With r2SCAN+rVV10, we obtain for RuCp2 adsorbed on bare tetragonal SrTiO3(001), SrO-ended (coverage 0.83 per nm², intact) (remark: not checked against measurements; the real surface's reconstruction is left out) an adsorption energy (negative if bound) of -1.00 eV.

Calculations on SiH3N(CH3)2/C54-TiSi2(111) (Si termination, I precoverage 5.9 nm⁻²) (1.36 nm² cell) with optB88-vdW//rev-vdW-DF2 (remark: the same calculation in rev-vdW-DF2 missed its lab check on clean surfaces; an adsorbed state may be short-lived; the layer has a lower arrangement that the search missed) yield an adsorption energy E_ads (negative = bound) of -0.61 eV.

With RPBE-D3//r2SCAN+rVV10, we obtain for Zr(NMe2)4 adsorbed on fluorinated rutile SnO2(110), with 4.7 terminal F and 4.7 bridging F per nm² (coverage 0.78 per nm², intact) (remark: not checked against measurements; a lower structure may have been missed; depends on the slab's thickness; at best metastable, as a reacted form is lower in r2SCAN+rVV10) an adsorption energy (negative if bound) of -3.08 eV.

Calculations on SiH3(NMe2) adsorbed on α-quartz SiO2(0001) with 9.7 F per nm² (coverage 0.70 per nm², intact) with r2SCAN+rVV10 (remark: not checked against measurements) yield an adsorption energy (negative if bound) of -0.34 eV.

With r2SCAN+rVV10, we obtain for HBr adsorbed on Ge(111), with one H on each top Ge atom (coverage 0.80 per nm², intact) (remark: not checked against measurements) an adsorption energy (negative if bound) of -0.14 eV.

With RPBE//rev-vdW-DF2, we obtain for (CH3)2NNH2 adsorbed on Pt(111) (remark: the same calculation in rev-vdW-DF2 missed its lab check) an adsorption energy E_ads (negative = bound) of -0.61 eV and a formation energy referenced to gas-phase CH4, NH3 and H2 of 3.30 eV.

With r2SCAN+rVV10//rev-vdW-DF2, we obtain for H2O adsorbed on Mo(321) precovered with 1.8 acac per nm² (1.67 nm² cell, acac: acetylacetonate) (remark: the same calculation in rev-vdW-DF2 missed its lab check on clean surfaces; the layer has a lower arrangement that the search missed) an adsorption energy E_ads (negative = bound) of -0.96 eV.

Calculations on CH4 on CH3-covered, Si-terminated Mo3Si(110) (CH3 coverage 7.4 nm⁻²) (1.35 nm² cell) with r2SCAN+rVV10//rev-vdW-DF2 (remark: the same calculation in rev-vdW-DF2 missed its lab check on clean surfaces; the layer has a lower arrangement that the search missed) yield an adsorption energy E_ads (negative = bound) of -0.13 eV and a ΔΔE_ads vs. clean surface (positive = weaker binding) of 0.04 eV.

With RPBE//rev-vdW-DF2, we obtain for the cyclo-CH2CH2CH2CH2CHCH adsorption structure on RuAl(110) with Al/Ru surface termination (remark: the same calculation in rev-vdW-DF2 missed its lab check) an adsorption energy E_ads (negative = bound) of -0.04 eV and a formation energy ΔEf with respect to gaseous CH4 and H2 of 5.98 eV.

With r2SCAN+rVV10//rev-vdW-DF2, we obtain for Si3H8 adsorbed on the Cl-precovered (8.0 nm⁻²), Si-terminated (112) surface of tetragonal WSi2 (1.24 nm² cell) (remark: the same calculation in rev-vdW-DF2 missed its lab check on clean surfaces; the surface itself rearranges; the layer rearranges into a lower form than its reference; the layer has a lower arrangement that the search missed; may include a further rebuilding of the surface) an adsorption energy E_ads (negative = bound) of -0.48 eV and a ΔΔE_ads vs. clean surface (positive = weaker binding) of 0.04 eV.

With r2SCAN+rVV10//rev-vdW-DF2, we obtain for H2/Al-terminated Al3Ta(110) with an H precoverage of 21.5 nm⁻² (1.4 nm² cell) (remark: the same calculation in rev-vdW-DF2 missed its lab check on clean surfaces; the layer is metastable) an adsorption energy E_ads (negative = bound) of -0.07 eV and a ΔΔE_ads vs. clean surface (positive = weaker binding) of -0.02 eV.

With rev-vdW-DF2, we obtain for AlH3(N(CH3)3) adsorbed on Al/Sc-terminated Al3Sc(111) precovered with 2.5 acac per nm² (2.03 nm² cell, acac: acetylacetonate) (remark: this method missed its lab check on clean surfaces; it may split as it lands) an adsorption energy E_ads (negative = bound) of -0.92 eV.

Calculations on Hf(NEtMe)4 adsorbed on bare Ti(0001) (coverage 0.64 per nm², intact) with r2SCAN+rVV10 (remark: this method missed its lab check; the slab's magnetism is unchecked; the slab's magnetism is probably much exaggerated; at best metastable, as a reacted form is lower in r2SCAN+rVV10) yield an adsorption energy (negative if bound) of -2.79 eV.

Calculations on Ta(NtBu)(NEt2)3 adsorbed on fluorinated rutile TiO2(110), with 5.2 terminal F and 5.2 bridging F per nm² (coverage 0.65 per nm², intact) with HSE06-D3//r2SCAN+rVV10 (remark: not checked against measurements; its spin isn't that in which it was relaxed; the program warned about an electronic state; the gap nearly closes, so it's sensitive to the cell and method; depends on the slab's thickness; the surface is metastable, as it has a lower form) yield an adsorption energy (negative if bound) of -1.83 eV.

With RPBE//rev-vdW-DF2, we obtain for SiH3N(CH3)2 on Co/Si-terminated CoSi(100) with 13.7 preadsorbed Si atoms per nm² (1.17 nm² cell) (remark: the same calculation in rev-vdW-DF2 missed its lab check on clean surfaces) an adsorption energy E_ads (negative = bound) of -0.04 eV.

Calculations on CH3N(CH3)CHCH2 on Al-terminated Ni2Al3(10-11) with optB88-vdW//rev-vdW-DF2 (remark: the same calculation in rev-vdW-DF2 missed its lab check) yield an adsorption energy E_ads (negative = bound) of -2.30 eV and a formation energy referenced to gas-phase CH4, NH3 and H2 of 2.07 eV.

With r2SCAN+rVV10, we obtain for HfI4 adsorbed on bare monoclinic HfO2(-111) (coverage 0.76 per nm², intact) (remark: not checked against measurements) an adsorption energy (negative if bound) of -3.89 eV.

With optB88-vdW//rev-vdW-DF2, we obtain for HF adsorbed on η2-CuAl(001) terminated by Al and Cu (axes b < c < a) (remark: the same calculation in rev-vdW-DF2 missed its lab check) an adsorption energy E_ads (negative = bound) of -0.42 eV.

Calculations on SiH4 on PF3-precovered (2.9 nm⁻²) Ni-terminated δ-Ni2Si(100), b<a<c (1.05 nm² cell) with r2SCAN+rVV10//rev-vdW-DF2 (remark: the same calculation in rev-vdW-DF2 missed its lab check on clean surfaces) yield an adsorption energy E_ads (negative = bound) of -1.93 eV and a ΔΔE_ads vs. clean surface (positive = weaker binding) of 0.08 eV.

Calculations on atomic I adsorbed on Si-terminated MnP-type RhSi(011) (axes b < a < c) precovered with 12.6 Si per nm² (1.58 nm² cell) with RPBE//rev-vdW-DF2 (remark: the same calculation in rev-vdW-DF2 missed its lab check on clean surfaces; the search may have missed a lower arrangement of the layer) yield an adsorption energy E_ads (negative = bound) of -2.09 eV and a ΔΔE_ads vs. clean surface (positive = weaker binding) of -0.18 eV.

With r2SCAN+rVV10//rev-vdW-DF2, we obtain for NH3 on Ru(0001) with 1.3 cod nm⁻² preadsorbed (1.59 nm² cell, cod: 1,5-cyclooctadiene) (remark: the same calculation in rev-vdW-DF2 missed its lab check on clean surfaces) an adsorption energy E_ads (negative = bound) of -1.07 eV.

Calculations on XeF2 adsorbed on Si(111), with one CH3 on each top Si atom (coverage 0.87 per nm², intact) with r2SCAN+rVV10 (remark: not checked against measurements; the gap nearly closes, so it's sensitive to the cell and method; at best metastable, as a reacted form is lower in r2SCAN+rVV10) yield an adsorption energy (negative if bound) of -0.23 eV.

Calculations on acetic acid adsorbed on diamond(111), with one H on each top C atom (coverage 1.14 per nm², intact) with ωB97M-V//r2SCAN+rVV10 (remark: not checked against measurements) yield an adsorption energy (negative if bound) of -0.33 eV.

Calculations on GeCl4 adsorbed on bare monoclinic ZrO2(-111) (coverage 0.75 per nm², intact) with rev-vdW-DF2//r2SCAN+rVV10 (remark: not checked against measurements; at best metastable, as a reacted form is lower in r2SCAN+rVV10) yield an adsorption energy (negative if bound) of -1.42 eV.